Calculated properties

r2SCAN+rVV10 run on atomic H adsorbed on chlorinated monoclinic HfO2(-111), with 2.3 terminal Cl and 6.9 bridging Cl per nm², at an adsorbate coverage of 0.76 per square nanometre (remark: not checked against measurements) finished: E_ads (negative for stable adsorption) = -0.85 eV, E_ads (vs. ½ H2) = 1.48 eV
HSE06-D3//r2SCAN+rVV10 run on GaMe3 adsorbed on bare α-quartz SiO2(0001), closed by siloxane bridges, coverage 0.70 × 10¹⁴ cm⁻², molecular state (remark: not checked against measurements) finished: E_ads (negative for stable adsorption) = -0.56 eV
ωB97M-V//r2SCAN+rVV10 run on atomic N adsorbed on amorphous Al2O3 with 7.2 F per nm², at an adsorbate coverage of 0.90 per square nanometre (remark: not checked against measurements; one small patch, and a learned potential made the glass; the surface is metastable, as it has a lower form; a bond of the surface opens) finished: E_ads (negative for stable adsorption) = -1.81 eV, E_ads (vs. ½ N2) = 3.20 eV
RPBE-D3//r2SCAN+rVV10 run on SiHMe3 adsorbed on Si(100)-(2×1), with one F on each dimer atom, coverage 0.85 × 10¹⁴ cm⁻², molecular state (remark: not checked against measurements; at best metastable, as a reacted form is lower in r2SCAN+rVV10) finished: E_ads (negative for stable adsorption) = -0.34 eV